DFT results

C12 Hf3 Si6 W1 Zr2 (No. 157) was studied in DFT-PBEsol, where its calculated energy band gap equals 0.00 eV.
Within HSE03, a (110) slab of Br6 Cs2 W1 (No. 225) (11.2 Å film) (remark: doubtful) is found to have a calculated energy band gap of 0.35 eV.
Within hybrid DFT (HSE06), Ag1 Sr2 (No. 140) is found to have a calculated energy band gap of 0.00 eV.
Within hybrid DFT (HSE06), a (0001) slab of Cr3 N2 (about 7 Å thick, with P for the outermost N) is found to have a calculated energy band gap of 0.00 eV.
A (100) slab of Ba2 Bi2 Mg1 (No. 36) (9.9 Å film) was studied in hybrid DFT (HSE06), where its calculated energy band gap equals 0.80 eV.
A (110) slab of Ga1 Pt1 V1 (No. 107) (9.8 Å film) was studied in DFT-PBEsol, where its calculated energy band gap equals 0.00 eV.
Within r2SCAN+SOC, CaScSe2 (R-3m) is found to have a calculated energy band gap of 0.00 eV.
Within HISS, Ge1 O8 Ti2 Zr1 (No. 35) is found to have a calculated energy band gap of 4.11 eV.
Cu2 Ga2 Mg1 Sc1 (No. 164) was studied in HISS+SOC, where its calculated energy band gap equals 0.00 eV.
The (100) surface of Zr4PtZn (C2/m) (16.3 Å film) was studied in DFT-PBEsol, where its calculated energy band gap equals 0.00 eV.
Within hybrid DFT (HSE06), a (110) slab of Ag4 Cu3 (No. 12) (10.9 Å film) is found to have a calculated energy band gap of 0.00 eV.
The (110) surface of CdSnBi2 (I-42d) (4.7 Å film) was studied in mBEEF, where its calculated energy band gap equals 0.53 eV.